Computed values

According to r²SCAN, the Cu₄Nb₅Si₄ (321) surface (I4/m) has a surface formation energy of 2.33 J/m^2.
According to r²SCAN, the (10-11) surface of Nb2MnFe3 (P63/mmc) has a surface formation energy of 2.62 J/m^2.
According to r²SCAN, the MoO₂Zn (10-1) surface (C2/m) has a surface formation energy of 1.17 J/m^2.
According to r2SCAN+rVV10, the ordered CuInTe₀.₅S₁.₅ (20-1) surface (C2) has a surface formation energy of 0.59 J/m^2.
At the r²SCAN level, the (210) surface of PdAl (P213) shows a surface formation energy of 1.83 J/m^2.
At the r²SCAN level, the ordered Ba₀.₇₅Ca₀.₂₅Si₂ (01-15) surface (R32) shows a surface formation energy of 0.77 J/m^2.
At the r²SCAN level, the Al₃Ni₄Ta (111) surface (Im-3m) (treated as non-magnetic) shows a surface formation energy of 2.16 J/m^2.
According to r²SCAN, the B₄EuRu (041) surface (Pbam) has a surface formation energy of 2.15 J/m^2.
According to r²SCAN, the (001) surface of CaAgZn (C2/m) has a surface formation energy of 0.67 J/m^2.
At the r2SCAN+rVV10 level, the In₂Se₄Te (110) surface (I4/m) shows a surface formation energy of 0.36 J/m^2.
According to r²SCAN, the (100) facet of lithium orthoantimonate (Li₃SbO₄) (P2/c) (remark: may be polar) has a surface formation energy of 3.08 J/m^2.
At the r2SCAN+rVV10 level, the SiW₂ (101) surface (Fddd) shows a surface formation energy of 2.95 J/m^2.
At the r²SCAN level, the B₂NiW₂ (011) surface (Immm) (treated as non-magnetic) shows a surface formation energy of 3.64 J/m^2.
According to r2SCAN+rVV10, the MgSb₂Sn₂ (010) surface (Cmc2₁) has a surface formation energy of 0.35 J/m^2.
At the r²SCAN level, the (331) surface of Tl2Ir2O7 (Fd-3m) shows a surface formation energy of 1.29 J/m^2.
At the r²SCAN level, the CoLa₃Zn (001) surface (P2₁/m) shows a surface formation energy of 0.63 J/m^2.